Nb2V2GeSi in P4mm, no. 99 by r²SCAN → mean Bader basin volume (Nb) 15.4 Å³, mean Bader basin volume (V) 11.2 Å³, mean Bader basin volume (Ge) 18.8 Å³, mean Bader basin volume (Si) 17.9 Å³
La5Pt6In11 in Cmmm by r²SCAN → mean Bader basin volume (La) 22.8 Å³, mean Bader basin volume (Pt) 25.6 Å³, mean Bader basin volume (In) 22.8 Å³
Pd4P in Pm, no. 6 by r²SCAN → mean Bader basin volume (Pd) 15.7 Å³, mean Bader basin volume (P) 11.2 Å³
ZrNb4Mn5 in P4/mmm, no. 123 by r²SCAN → mean Bader basin volume (Zr) 17.1 Å³, mean Bader basin volume (Nb) 15.0 Å³, mean Bader basin volume (Mn) 15.5 Å³
Fe3Al13 in R3c, no. 161 by r²SCAN → mean Bader basin volume (Fe) 32.4 Å³, mean Bader basin volume (Al) 10.1 Å³
Ti3Mn5B2 in P4/mbm, no. 127 by r²SCAN → mean Bader basin volume (Ti) 10.3 Å³, mean Bader basin volume (Mn) 13.5 Å³, mean Bader basin volume (B) 10.3 Å³
AlC3NS2Cl5 in P-1, no. 2 by r²SCAN+rVV10 → mean Bader basin volume (Al) 4.5 Å³, mean Bader basin volume (C) 9.1 Å³, mean Bader basin volume (N) 15.1 Å³, mean Bader basin volume (S) 20.5 Å³, mean Bader basin volume (Cl) 32.7 Å³
RbNaUBr6 in P-31c, no. 163 by r²SCAN+U → mean Bader basin volume (Rb) 30.6 Å³, mean Bader basin volume (Na) 9.8 Å³, mean Bader basin volume (U) 20.3 Å³, mean Bader basin volume (Br) 44.6 Å³
Ra4Au3 in C2/m, no. 12 by r²SCAN → mean Bader basin volume (Ra) 45.2 Å³, mean Bader basin volume (Au) 46.6 Å³
SrAlSi in P-6m2, no. 187 by r²SCAN → mean Bader basin volume (Sr) 20.4 Å³, mean Bader basin volume (Al) 15.5 Å³, mean Bader basin volume (Si) 38.9 Å³
NiCu3Ga in Cmcm, no. 63 by r²SCAN → mean Bader basin volume (Ni) 12.3 Å³, mean Bader basin volume (Cu) 11.6 Å³, mean Bader basin volume (Ga) 12.7 Å³
YHfPt4Ga2 in P-6m2, no. 187 by r²SCAN → mean Bader basin volume (Y) 14.1 Å³, mean Bader basin volume (Hf) 13.2 Å³, mean Bader basin volume (Pt) 22.2 Å³, mean Bader basin volume (Ga) 13.4 Å³